Simulation summary

crystal, case, functional, remark, result
a-InZnO (In:Zn = 1:3), "O atom (bonded to 1 In and 3 Zn at 1.92 to 2.09 Å), defect-free, quenched sample 3", r²SCAN with semicore states, "such values missed their lab check; a learned potential made the glass; the sign means little, as η is near 1", nuclear quadrupole coupling constant C_Q of ¹⁷O -2.18 MHz
RuO4 adsorbed on Ru/Si-terminated CsCl-type RuSi(110), -, optB88-vdW//rev-vdW-DF2, the same calculation in rev-vdW-DF2 missed its lab check on binding energies, adsorption free energy in the harmonic approximation at 200 °C and 10 Pa -3.92 eV; adsorption free energy in the harmonic approximation at 300 °C and 10 Pa -3.64 eV; adsorption free energy in the harmonic approximation at 400 °C and 10 Pa -3.38 eV
diamond (C), "Au on a lattice site, neutral, 3 unpaired electrons, 1e20 defects/cm³", HSE06 (partly with r²SCAN force constants) + T-matrix and Boltzmann transport, "the same calculation in r2SCAN missed its lab check; leaves out scattering by the defect's spin or reorientation; from a small supercell, whose images affect the defect strongly", "avg. phonon-defect scattering rate (ΔM only, f = 4 THz) 31 ns⁻¹; avg. phonon-defect scattering rate (ΔM only, f = 6 THz) 1600 ns⁻¹; avg. phonon-defect scattering rate (ΔM only, f = 8 THz) 230 ns⁻¹; avg. phonon-defect scattering rate (ΔM only, f = 12 THz) 75 ns⁻¹; avg. phonon-defect scattering rate (ΔM only, f = 16 THz) 55 ns⁻¹; avg. phonon-defect scattering rate (ΔM only, f = 24 THz) 75 ns⁻¹"
an isolated pair of neutral Kr and Ru atoms, "lowest electronic state found, positive if the Ru end is positive", scalar-relativistic r²SCAN, -, net electric dipole at a pair distance of 0.8 Å -1.05 D; net electric dipole at a pair distance of 0.9 Å 0.31 D; net electric dipole at a pair distance of 1 Å 0.64 D; net electric dipole at a pair distance of 1.1 Å -0.49 D; net electric dipole at a pair distance of 1.2 Å 0.12 D; net electric dipole at a pair distance of 1.3 Å 0.37 D
"(0001) surface of GaN, hydrogen-terminated away from the reaction site", "reaction NH3(g) + CH3* → NH2* + CH4(g) (exchange with a surface group; the molecule's H atom bonds to the surface group's C atom, and the rest of the molecule stays on the surface) at a surface Sc atom next to Ga, H on three top atoms in four, a neighbouring Ga bears H, 1.05 nm² cell", ωB97M-V//r²SCAN+rVV10, not checked against measurements, "E_ads before reaction (negative = bound) -2.05 eV; E_rxn (separated products vs. separated reactants) -2.22 eV; product-complex energy relative to the separated reactants (products adsorbed, not yet desorbed) -2.57 eV; E_des of the gaseous product 0.35 eV"
Si32P4O74 model of phosphosilicate glass with one phosphorus atom per eight silicon atoms, "one CO molecule, at one cell's bottleneck, in a ring of 9 Si, 1 P and 10 O atoms, centred 2.13 Å from the nearest atom of the undisturbed glass, closest contact C to O 2.47 Å, at the transition state", r²SCAN+rVV10, the glass is a bond-switching model, total Bader charge of the molecule -0.04 e; intramolecular bond length 1.141 Å; maximum displacement d_max of any glass atom 0.50 Å; strain energy of the glass network 0.33 eV
anatase TiO2 with 2 N for O and 1 O vacancy in 16 formula units, "lowest arrangement found, stress-free", r²SCAN+rVV10, this method missed its lab check; these methods wrongly put other TiO2 phases below rutile, energy relative to rutile -29.8 meV per formula unit
H2O + InCl2(PH2)(H2O) → PH3 + InCl2(OH)(H2O) (in water), "undissociated molecules at 1 mol/L in pure water, no explicit solvent", PBE0-D3(BJ)/SMD//B3LYP-D4, checked against only a few measurements, Δ_rG(25 °C) 42.5 kJ mol⁻¹
wurtzite-type AlN with zinc substituted on 8.33% and zirconium on 8.33% of the cation sites, "(0001) film at -3% biaxial strain, one quasi-random Al40Zn4Zr4N48 cell", LDA, not checked against measurements, c-axis longitudinal speed of sound under open-circuit conditions 10.11 km/s
4H-CSi, "Fe-on-C substitution, 4H polytype, quasi-cubic (k) C site, neutral, Fe relaxed off the site, like an interstitial beside a vacancy, averaged over directions", PBEsol (partly with r²SCAN force constants) + T-matrix and Boltzmann transport, "the same calculation in r2SCAN missed its lab check; rough, as it's largely extrapolated to long waves; from a small supercell, whose images affect the defect strongly", κ_L at 300 K with 1 × 10²¹ defects/cm³ 53.6 W/(m·K)
the reaction MoN* → Mo* + N* on Mo/N-terminated β-Mo2N(001), -, r²SCAN+rVV10//rev-vdW-DF2, "the same calculation in rev-vdW-DF2 missed its lab check; the saddle has no imaginary mode on a rigid slab; the barrier may be too low, as DFT didn't follow the whole path", E_a from the adsorbed reactant 1.03 eV
amorphous SiO2 with 4.1 OH per nm², "reaction O-H* + HfI4 → O-HfI3* + HI at a full inhibitor layer of (dimethylamino)trimethylsilane (bound by SiMe3(NMe2) + H* → SiC3H9* + C2H7N; 2.8 per nm²), less one molecule per cell,, 1.45 nm² cell, gas at 10 Pa", transition-state theory on optB88-vdW//r²SCAN+rVV10, not checked against measurements; one patch of a glass that a learned potential made; the slab has a lower form; with estimated vibrations, "Arrhenius activation energy for reaction from the adsorbed state (250 °C) 0.62 eV; decadic logarithm of the rate coefficient in s⁻¹ for reaction out of the adsorbed state at 250 °C 7.2; lg(k_rev/s⁻¹), T = 250 °C 8.6; E_a,des of the gaseous product at 250 °C (Arrhenius) 0.32 eV; 250 °C desorption rate constant of the gaseous product, as log10(k/s⁻¹) 12.1; base-10 logarithm of the reactive sticking coefficient, 250 °C -2.8"